Calculated properties

- wurtzite GaN (P63mc), Ca on Ga's site next to S on N's site, charge +1, spin 1/2, about Cs symmetry, nucleus: Ga with 4 N at 1.90 to 2.02 Å, 2.02 Å from the atom with the most spin: HSE06 (remark: the isotropic part lacks core polarization) ⁶⁹Ga A-tensor eigenvalue of least magnitude -60.5 MHz, middle principal value of A(⁶⁹Ga) by magnitude -63.2 MHz, largest-magnitude principal value of the ⁶⁹Ga hyperfine tensor -68.3 MHz
- zinc-blende AsGa (F-43m), $\mathrm{Si_{As}}$-$\mathrm{Zn_{Ga}}$, charge -1, spin 1/2, about C3v symmetry, nucleus: Ga with 4 As at 2.45 to 2.46 Å, 6.18 Å from the atom with the most spin, mean of 3 alike: HSE06 (remark: the isotropic part lacks core polarization) ⁶⁹Ga A-tensor eigenvalue of least magnitude 22.5 MHz, middle principal value of A(⁶⁹Ga) by magnitude 22.9 MHz, largest-magnitude principal value of the ⁶⁹Ga hyperfine tensor 38.2 MHz
- beta-Ga$_2$O$_3$ (C2/m), $\mathrm{Be_{Ga}}$-$\mathrm{Sn_{Ga}}$, charge +1, spin 1/2, on the Ga site with 4 O at a mean 1.84 Å and the Ga site with 6 O at a mean 2.00 Å, about Cs symmetry, nucleus: Ga with 4 O at 1.83 to 1.88 Å, 4.39 Å from the atom with the most spin: HSE06 (remark: the isotropic part lacks core polarization) ⁶⁹Ga A-tensor eigenvalue of least magnitude -2.09 MHz, middle principal value of A(⁶⁹Ga) by magnitude -2.57 MHz, largest-magnitude principal value of the ⁶⁹Ga hyperfine tensor -2.80 MHz
- zinc-blende GaP (F-43m), Ti on Ga's site, charge -1, spin 1, about Td symmetry, nucleus: Ga with 4 P at 2.33 to 2.37 Å, 3.87 Å from the atom with the most spin, mean of 12 alike: HSE06 (remark: the isotropic part lacks core polarization) ⁶⁹Ga A-tensor eigenvalue of least magnitude 58.5 MHz, middle principal value of A(⁶⁹Ga) by magnitude 58.5 MHz, largest-magnitude principal value of the ⁶⁹Ga hyperfine tensor 62.8 MHz